First-principles data

At the PBE level, ordered Mg0.5Zn0.5Ga2O4 (F-43m) shows a bulk modulus B of 165 GPa.
At the BLYP+D3(BJ) level, Te substituting for Br in CdI2-type MgBr2 (P-3m1) (under -0.5% of biaxial strain in the (0001) plane, 1 in 18) shows a total magnetic moment per cell of 1 Bohr magnetons and a largest atomic spin magnetic moment of 0.661 Bohr magnetons.